Simulation summary

When the reaction CH3C(CH3)CHC(CH3)CH3* → Hdmpd* + H* on Ru(0001) (Hdmpd: 2,4-dimethyl-1,3-pentadiene) is calculated with r2SCAN+rVV10//rev-vdW-DF2 (remark: the same calculation in rev-vdW-DF2 missed its lab check), the activation barrier relative to the adsorbed reactant is 0.43 eV.
When an O atom (bonded to 1 In and 2 Ga; 2.56 Å from the defect) at an O vacancy holding two H (charge 0; as two H on metals; the missing O was bonded to 1 In, 1 Ga and 2 Zn; nearest metals Ga at 1.8 Å, Zn at 2.0 Å, In at 2.2 Å, Zn at 2.3 Å and In at 3.6 Å) in amorphous InGaZnO4 generated with a cooling rate of 270 K/ps is calculated with HSE06 on r2SCAN geometries (remark: such values missed their lab check; a learned potential made the glass), the oxygen-17 quadrupolar coupling C_Q is 5.36 MHz.
We ran transition-state theory with Eckart tunneling on r2SCAN-D4//ωB97X-D3(BJ) on the gas-phase reaction Al(CH3CH(CH3)O)(CH3)2 + Si(OH)(OSiH3)3 → Al(OSi(OSiH3)3)(CH3CH(CH3)O)(CH3) + CH4 (second reactant: a molecular model of a lone silanol; surface modeled: silica) (remark: not checked against measurements; overstated, as the saddle lies below the reactants) and found that its log10 of the high-pressure-limit rate constant (cm³ molecule⁻¹ s⁻¹) at 100 °C is -12.3, its log10 of the high-pressure-limit rate constant (cm³ molecule⁻¹ s⁻¹) at 200 °C is -13.7, its log10 of the high-pressure-limit rate constant (cm³ molecule⁻¹ s⁻¹) at 300 °C is -14.5 and its log10 of the high-pressure-limit rate constant (cm³ molecule⁻¹ s⁻¹) at 400 °C is -15.0.
We ran r2SCAN+rVV10 on a 3-atom Co cluster on Cu(111) (lowest form found, unreacted with the surface) (remark: this method missed its lab check) and found that its binding energy per atom relative to isolated adatoms (positive = bound) is 0.36 eV, its adatom detachment energy (one atom, final state an isolated adatom) is 0.72 eV and its E_bind per atom, free-atom reference (positive = stable) is 3.50 eV.
When the band of the bend of NH bonded to Hf and Si (one mode per cell) at the reacting site after the step N-H* + Hf(MeCp)2Me(OMe) → N-Hf(MeCp)2(OMe)* + CH4 on β-Si3N4(0001) with 6.0 NH2 and 6.0 NH per nm² (1.5 nm² cell) is calculated with r2SCAN+rVV10 (remark: the product may have lower forms), the proportion of the band due to the named motion is 77 %.
When the gas-phase reaction ZnMe(SMe) → ZnMe + SMe is calculated with a collision-limit estimate on PBE0-D3(BJ) (remark: not checked against measurements), the log10 k∞ (s⁻¹), upper bound, 200 °C is -17.9, the log10 k∞ (s⁻¹), upper bound, 300 °C is -11.7 and the log10 k∞ (s⁻¹), upper bound, 400 °C is -7.3.
When the reaction Ni(iPr-dad)2(g) + 2 SiH4(g) → NiSi2(s) + 4 CH3C(CH2)NH2(g) + 2 C2H4(g) + 2 H2(g) (iPr-dad: 1,4-diisopropyl-1,4-diazabutadiene) is calculated with r2SCAN+rVV10//rev-vdW-DF2 (remark: this method missed its lab check, putting depositions too far uphill), the ΔE_rxn (electronic) is 0.49 eV, the reaction free energy ΔG(T = 200 °C, pi = 1 bar for each gas) is -3.62 eV, the reaction free energy ΔG(T = 300 °C, pi = 1 bar for each gas) is -4.46 eV and the reaction free energy ΔG(T = 400 °C, pi = 1 bar for each gas) is -5.31 eV.
We ran binary-encounter-Bethe (BEB) theory on Hartree-Fock orbitals with an ωB97M-V threshold on gaseous CoF2(NH2) (name: amidodifluorocobalt) (remark: not checked against measurements; Hartree-Fock's electronic state may differ from DFT's) and found that its maximum of the total ionization cross section σ_ion(E) for electron collisions is 6.80 Å² and its electron ionization (EI) cross-section peak energy is 109 eV.